DFT results

La5Se4S in I4/mmm, (110) surface, 12.0 Å film / HSE06 / vacuum work function 2.29 eV
monoclinic barium pyroselenite (BaSe2O5) in C2/c, ultrathin sheet, 2-layer slab / HSE06+D3 / E_vac − E_VBM 7.09 eV
monoclinic SbAsTe3 in C2/m, ultrathin sheet, 2-layer slab / HSE03 / conduction band minimum below the vacuum level 4.24 eV
rhombohedral Co3Ni2Cu2 in R3m, Ir(Co) (next to 9 Co and 3 Ni), Ir doping level: 16.7% / EV93 / N(E) within ~0.4 eV of E_F 1.011 states/eV per atom / DOS spin polarization near E_F -58.65 % / total spin moment m_s of the cell 11.48 μ_B / maximum spin magnetic moment on a single atom 1.765 μ_B